Computed values

At the HSE06 hybrid DFT level, a Sr_{Ag} center in AgAlTeSe (I212121) shows a transition level above valence band (+1/0) of 2.04 eV and a transition level below conduction band (+1/0) of 0.03 eV. At the r2SCAN+rVV10 level, InSbO3 (R-3) shows a layer electron affinity of 1.99 eV, a layer thickness between outermost nuclei of 4.21 Å, a layer strain when freed of -0.2 %, a layer spacing in the crystal of 6.67 Å and a shortest contact between layers of 3.85 Å. At the r2SCAN meta-GGA level, a (001) slab of BaPd4B (Pnma) (top layer Pd, then Ba) shows an outer atoms move out from slab middle (Pd) of -0.16 Å. According to r2SCAN+rVV10 with HSE06 band edges, a Va_{S} center in YGaS3 (Ama2) (site 4b at 0.25 0.07 0.71, in the growth that favours it most) has a formation energy with Fermi level in mid gap of 1.69 eV. At the r2SCAN meta-GGA level, the (112) surface of Y2Cu3Ga4Al (P-4m2) (ending in CuGa over Y2CuGa2Al) shows a tensile surface stress averaged over directions of 1.4 N/m. According to r2SCAN meta-GGA, a (10-11) slab of 2H-gold (top layer Au, then Au) has a work function of 5.1 eV. Measurements on Au (phase not stated) find a work function of 5.1 eV (typical value, very clean surface). According to r2SCAN meta-GGA, Ge3Sb4O12 (I-43d) has an energy above hull of 8 meV/atom, a cohesive energy of 4.54 eV/atom, a density of 5.07 g/cm³ and a formation energy with spin-orbit coupling of -1.584 eV/atom. At the r2SCAN with HSE06 band edges level, a Va_{La} center in La2ScAlO6 (P21/c) (in the growth that favours it most) (remark: further charges may be stable) shows a formation energy with Fermi level at valence band top (charge +1) of 4.82 eV, a formation energy with Fermi level at valence band top (charge 0) of 5.77 eV, a formation energy with Fermi level at valence band top (charge -1) of 6.72 eV, a formation energy with Fermi level at valence band top (charge -2) of 7.26 eV and a formation energy with Fermi level at valence band top (charge -3) of 8.60 eV.